compound & system & functional & remark & result \\
\hline
β-Si$_3$N$_4$(0001) with 6.0 × 10¹⁴ NH$_2$/cm² and 6.0 × 10¹⁴ NH/cm² & etch step (*N)2(*NH)Ge(NH2) + HCl(g) → (*N)2(*NH)GeCl + NH3(g) (HCl replacing NH2; Ge in place of the reacting Si atom), simulation cell of 1.50 nm² & transition-state theory on rev-vdW-DF2//r2SCAN+rVV10 & r2SCAN+rVV10 missed its lab check on barriers; a higher saddle may lie on the way; a proton is already shared or passed in the adsorbed state; the saddle covers only a later part of the step & log10 k (k in s⁻¹, reaction from the adsorbed state, 25 °C) -7.1; log10 k (k in s⁻¹, reaction from the adsorbed state, 250 °C) 1.6; log10 k (k in s⁻¹, reaction from the adsorbed state, 600 °C) 6.2 \\
silanol-terminated SiO$_2$(101) in the α-cristobalite structure, α$_{OH}$ = 4.9 OH/nm² (single silanols only) & reaction O-Mn(EtCp)* + H2S → O-Mn(SH)* + EtCpH (co-reactant's ligand exchange; following O-H* + Mn(EtCp)2 → O-Mn(EtCp)* + EtCpH; the grafted Mn is bonded to one O and one OH of the surface), A = 1.63 nm² per surface cell & transition-state theory on ωB97M-V//r2SCAN+rVV10 & r2SCAN+rVV10 missed its lab check on barriers; the products lie above the transition state & log10 of the surface reaction rate constant in s⁻¹, starting from the adsorbed state, at 300 °C 6.2; log10 of the surface reaction rate constant in s⁻¹, starting from the adsorbed state, at 400 °C 7.1 \\